ZrTaTi2Si4 (space group Pmm2) by DFT-LDA (remark: doubtful: it includes the strain energy of another functional's geometry) => E_f -0.52 eV per atom
FeBrCl (space group P4/nmm) by SevenNet-l3i5 (machine-learned potential) => E_f -0.12 eV per atom
Pb2ZrTiO6 (lead zirconium titanium oxide) (space group Pmm2) by DFT-LDA (remark: doubtful: it includes the strain energy of another functional's geometry) => E_f -2.67 eV per atom
MgZnO2 (magnesium zinc oxide) (space group Cm), Cm atomic arrangement with 50% mixed pairs by GGA-PBEsol => E_f -2.10 eV per atom
Co-Cu-In compound CoCuIn (space group P63/mmc) by MACE-MPA-0 (machine-learned potential) => E_f 0.19 eV per atom
Mg2CdPbO4 (magnesium cadmium lead oxide) (space group P4mm) by GGA-PBEsol (remark: doubtful: it includes the strain energy of another functional's geometry) => E_f -1.58 eV per atom
ReMoTe4 (rhenium molybdenum telluride), sheet by GGA-PBEsol (remark: doubtful: it includes the strain energy of another functional's geometry) => E_f -0.06 eV per atom
Mo6C5 (molybdenum carbide) (space group C2/m) by GGA-PBE => E_f 0.01 eV per atom
Sr2SnNbO6 (strontium tin niobium oxide) (space group P4/mmm) by optB88-vdW (remark: doubtful: it includes the strain energy of another functional's geometry) => E_f -2.77 eV per atom
Ti2CoCu (space group P21/m) by DFT-LDA => E_f -0.19 eV per atom
CdZn4S5 (space group R3m) by PBE+D3(BJ) (remark: doubtful: it includes the strain energy of another functional's geometry) => E_f -0.82 eV per atom
TiNbCN (space group R3m) by PET-MAD-S 1.6 (machine-learned potential) => E_f -1.26 eV per atom
Ga3AlP3N (space group R3m) by r²SCAN => E_f -0.47 eV per atom
SnCdZn4O6 (tin cadmium zinc oxide) (space group Cm) by SevenNet-l3i5 (machine-learned potential) => E_f -1.24 eV per atom
HfTiSe4 (hafnium titanium selenide) (space group Pc) by SevenNet-0 (machine-learned potential) => E_f -1.07 eV per atom
ScGaN2 (space group Imma) by GGA-PBEsol => E_f -1.05 eV per atom